{"compound": "tetragonal Hf2CN", "space_group": "P4/nmm, tetragonal", "method": "r²SCAN", "cell parameter a [Å]": 3.238, "unit-cell edge length c [Å]": 9.203, "density [g/cm³]": 13.18, "avg. NN distance r_NN [Å]": 2.251}